DFT results

[r²SCAN] CdGaAlSnP4 in I-4, No. 82: density = 4.13 g/cm3, energy above the convex hull of competing phases = 16 meV per atom, E_coh per atom = 3.43 eV atom⁻¹
[r²SCAN] NiSi3 in Cmcm, No. 63: density = 3.55 g/cm3, energy above the convex hull of competing phases = 214 meV per atom, E_coh per atom = 4.71 eV atom⁻¹, density of states at the Fermi level = 0.31 per eV per atom
[r²SCAN] LiSr2IO6 in Fm-3m, No. 225: density = 5.45 g/cm3, E_coh per atom = 4.37 eV atom⁻¹
[r²SCAN] Ta2NbN5 in Cmcm, No. 63: density = 8.51 g/cm3, energy above the convex hull of competing phases = 3 meV per atom, E_coh per atom = 6.99 eV atom⁻¹
[r²SCAN] Cs2OsO5 in Fmm2, No. 42, treated as non-magnetic: density = 4.60 g/cm3, E_coh per atom = 4.42 eV atom⁻¹
[r²SCAN] Cu4O in Pma2, No. 28: density = 7.43 g/cm3, energy above the convex hull of competing phases = 55 meV per atom, E_coh per atom = 3.94 eV atom⁻¹, density of states at the Fermi level = 0.13 per eV per atom
[r²SCAN] Zr2TiO6 in P21/c, No. 14: density = 5.35 g/cm3, energy above the convex hull of competing phases = 15 meV per atom, E_coh per atom = 7.27 eV atom⁻¹
[r²SCAN] Na3Pd2AuSe4 in Cm: density = 5.26 g/cm3, energy above the convex hull of competing phases = 38 meV per atom, E_coh per atom = 3.24 eV atom⁻¹
[r2SCAN+rVV10] ZnFeAuSe3 in P21, No. 4: density = 6.70 g/cm3, energy above the convex hull of competing phases = 100 meV per atom, E_coh per atom = 3.43 eV atom⁻¹
[r2SCAN+rVV10] NbRuS4 in P-1, No. 2: density = 5.20 g/cm3, energy above the convex hull of competing phases = 71 meV per atom, E_coh per atom = 5.21 eV atom⁻¹, density of states at the Fermi level = 0.13 per eV per atom
[r2SCAN+rVV10] Ag2ScSbO5 in Imm2, No. 44: density = 6.43 g/cm3, energy above the convex hull of competing phases = 90 meV per atom, E_coh per atom = 4.78 eV atom⁻¹, density of states at the Fermi level = 0.03 per eV per atom
[r2SCAN+rVV10] MnCuZnP2 in Pm: density = 5.27 g/cm3, energy above the convex hull of competing phases = 70 meV per atom, E_coh per atom = 3.56 eV atom⁻¹, density of states at the Fermi level = 0.24 per eV per atom
[r²SCAN] cobalt diselenide in Pbca, No. 61: density = 6.97 g/cm3, energy above the convex hull of competing phases = 13 meV per atom, E_coh per atom = 3.58 eV atom⁻¹, density of states at the Fermi level = 0.27 per eV per atom; vs measured: CoSe2 (Pa-3): density = 7.1618 g/cm³ (300 K)
[r2SCAN+rVV10] K2TeSe3 in P21/c: density = 3.75 g/cm3, energy above the convex hull of competing phases = 11 meV per atom, E_coh per atom = 2.90 eV atom⁻¹
[r²SCAN] CaMgGe2 in Pnma, No. 62: density = 3.89 g/cm3, energy above the convex hull of competing phases = 57 meV per atom, E_coh per atom = 3.36 eV atom⁻¹, density of states at the Fermi level = 0.11 per eV per atom
[r2SCAN+U] Cu5O4 in P-1, No. 2: density = 6.49 g/cm3
[r²SCAN] YNi2C2 in Cmcm: density = 6.81 g/cm3, energy above the convex hull of competing phases = 95 meV per atom, E_coh per atom = 6.00 eV atom⁻¹, density of states at the Fermi level = 0.44 per eV per atom
[r²SCAN] BaSiBi2 in P21, No. 4: density = 6.96 g/cm3, energy above the convex hull of competing phases = 155 meV per atom, E_coh per atom = 3.26 eV atom⁻¹, density of states at the Fermi level = 0.16 per eV per atom
[r²SCAN] AlGe5 in Imm2, No. 44: density = 4.65 g/cm3, energy above the convex hull of competing phases = 68 meV per atom, E_coh per atom = 3.76 eV atom⁻¹, density of states at the Fermi level = 0.26 per eV per atom
[r²SCAN] HgAuTe2 in R-3m: density = 10.37 g/cm3, energy above the convex hull of competing phases = 116 meV per atom, E_coh per atom = 2.15 eV atom⁻¹, density of states at the Fermi level = 0.53 per eV per atom
[r²SCAN] CuAuCdO in P4/nmm, No. 129: density = 11.57 g/cm3, energy above the convex hull of competing phases = 38 meV per atom, E_coh per atom = 3.42 eV atom⁻¹, density of states at the Fermi level = 0.15 per eV per atom
[r²SCAN] Ca2Pd2O5 in Pmc21, No. 26, treated as non-magnetic: density = 5.50 g/cm3, E_coh per atom = 4.71 eV atom⁻¹
[r²SCAN] Mg2MoCr3C2 in P63/mmc: density = 5.04 g/cm3, energy above the convex hull of competing phases = 131 meV per atom, E_coh per atom = 4.25 eV atom⁻¹, density of states at the Fermi level = 0.38 per eV per atom
[r²SCAN] ThOsTa2O3 in Cmme, No. 67: density = 13.33 g/cm3, energy above the convex hull of competing phases = 159 meV per atom, E_coh per atom = 7.90 eV atom⁻¹, density of states at the Fermi level = 0.16 per eV per atom